{"compound": "Al,Ti-codoped polar orthorhombic (Pca2_1) HfO2 with Al on 12.5% and Ti on 6.25% of the cation sites and compensating vacancies on 3.12% of the O sites", "system": "zero stress, single Hf26Al4Ti2O62 SQS, homogeneous polarization switching via the tetragonal phase", "method": "r²SCAN+rVV10", "remark": "the polar phase is strongly distorted; includes an atom's hop to another site; the tetragonal structure is distorted", "volume per cation at the transition state [Å3]": 32.06, "calculated bandgap (at the transition state) [eV]": 3.29}
{"compound": "Y-doped wurtzite GaN with Y on 16.7% of cation sites", "system": "zero pressure, one Ga40Y8N48 SQS", "method": "r²SCAN+rVV10", "unit-cell volume per cation site [Å3]": 24.51, "axial ratio": 1.597, "mean wurtzite u value": 0.3822}
{"compound": "polar orthorhombic (Pca21) Hf0.5Zr0.5O2", "system": "biaxially strained (0%) (111) film, single Hf16Zr16O64 SQS, coherent polarization reversal by exchange of the polar and nonpolar spacer layers", "method": "r²SCAN+rVV10", "remark": "another path to the same state is lower", "volume per cation at the transition state [Å3]": 35.00, "calculated bandgap (at the transition state) [eV]": 5.00}
{"compound": "zb-AlN:Sr,Sn with Sr on 4.17% and Sn on 4.17% of cation sites", "system": "zero pressure, one Al44Sr2Sn2N48 SQS", "method": "r²SCAN+rVV10", "unit-cell volume per cation site [Å3]": 21.81}
{"compound": "polar o-Hf0.5Zr0.5O2 with 6.25% of the cations replaced by Gd and 1.56% of the O sites left vacant as compensation", "system": "(001) film, 0% biaxial strain, one Hf15Zr15Gd2O63 SQS", "method": "r²SCAN+rVV10", "unit-cell volume per cation site [Å3]": 33.94, "mean polar displacement of the anions from their fluorite sites [Å]": 0.273, "σ∥ (mean in-plane stress, tensile positive) [GPa]": 0.0}
{"compound": "Lu- and Nb-codoped o-ZrO2 (Pca2₁), Lu at 3.12% and Nb at 3.12% of the cation sublattice", "system": "zero stress, single Zr30LuNbO64 SQS, homogeneous polarization switching via the tetragonal phase", "method": "r²SCAN+rVV10", "volume per cation at the transition state [Å3]": 34.02, "calculated bandgap (at the transition state) [eV]": 3.72}
{"compound": "polar orthorhombic (Pca2_1) HfO2, Zr on 50% of cation sites, dopants filling adjacent cation planes in turn, planes normal to the polar phase's c axis", "system": "σ = 0, Hf16Zr16O64 supercell", "method": "r²SCAN+rVV10", "unit-cell volume per cation site [Å3]": 33.49, "mean polar displacement of the anions from their fluorite sites [Å]": 0.287}
{"compound": "calcium- and hafnium-codoped wurtzite AlN, with 16.7% and 16.7% of cation sites occupied, respectively", "system": "(0001) film, -3% biaxial strain, one Al32Ca8Hf8N48 SQS", "method": "r²SCAN+rVV10", "unit-cell volume per cation site [Å3]": 23.45, "axial ratio": 1.654, "mean wurtzite u value": 0.3768, "σ∥ (mean in-plane stress, tensile positive) [GPa]": -9.2}
{"compound": "Al- and Ta-codoped o-HfO2 (Pca2₁), Al at 6.25% and Ta at 6.25% of the cation sublattice", "system": "(001) film, -2% biaxial strain, one Hf28Al2Ta2O64 SQS", "method": "r²SCAN+rVV10", "unit-cell volume per cation site [Å3]": 31.82, "mean polar displacement of the anions from their fluorite sites [Å]": 0.278, "σ∥ (mean in-plane stress, tensile positive) [GPa]": -9.8}
{"compound": "zinc blende Ga0.75Sc0.25N with La on 12.5% of the cation sites", "system": "stress-free, one quasi-random Ga30Sc12La6N48 cell", "method": "r²SCAN+rVV10", "unit-cell volume per cation site [Å3]": 26.09}
{"compound": "La-doped wurtzite Ga0.75Sc0.25N with La on 8.33% of cation sites", "system": "stress-free, single Ga32Sc12La4N48 special quasirandom structure, lowest-barrier path found without constraints for polarization reversal in 48 formula units", "method": "r²SCAN+rVV10", "volume per cation at the transition state [Å3]": 25.83, "transition-state c/a ratio": 1.573, "calculated bandgap (at the transition state) [eV]": 1.95}
{"compound": "AlN, layered hexagonal, buckling suppressed by constraint, In dopant on 33.3% of cation sites", "system": "in-plane cell vectors of the wurtzite phase's (0001) plane scaled by -2% biaxial strain, one special quasi-random Al32In16N48 cell", "method": "r²SCAN+rVV10", "unit-cell volume per cation site [Å3]": 23.30, "axial ratio": 1.679, "σ∥ (mean in-plane stress, tensile positive) [GPa]": -26.8}
{"compound": "La-doped wurtzite AlN with La on 8.33% of cation sites", "system": "(0001) layer under equibiaxial strain of +3%, one Al44La4N48 special quasi-random cell, domain-wall-free polarity inversion through the h-BN-like layered structure", "method": "r²SCAN+rVV10", "volume per cation at the transition state [Å3]": 20.86, "transition-state c/a ratio": 1.371, "calculated bandgap (at the transition state) [eV]": 2.81}
{"compound": "t-phase Hf0.5Zr0.5O2 (P42/nmc) with 18.8% Gd (cation-site basis) and 4.69% compensating O vacancies (O-site basis)", "system": "zero pressure, one Hf13Zr13Gd6O61 SQS", "method": "r²SCAN+rVV10", "remark": "the tetragonal cell is distorted, and is tetragonal only on average; nearer to cubic than to tetragonal", "unit-cell volume per cation site [Å3]": 34.12}
{"compound": "B3 (zinc blende) GaN substitutionally doped with 8.33 cation% Be and 8.33 anion% O", "system": "zero pressure, one Ga44Be4N44O4 SQS", "method": "r²SCAN+rVV10", "unit-cell volume per cation site [Å3]": 22.00}
{"compound": "Ca- and W-codoped o-ZrO2 (Pca2₁), Ca at 6.25% and W at 6.25% of the cation sublattice", "system": "zero pressure, one Zr28Ca2W2O64 SQS", "method": "r²SCAN+rVV10", "unit-cell volume per cation site [Å3]": 34.00, "mean polar displacement of the anions from their fluorite sites [Å]": 0.281}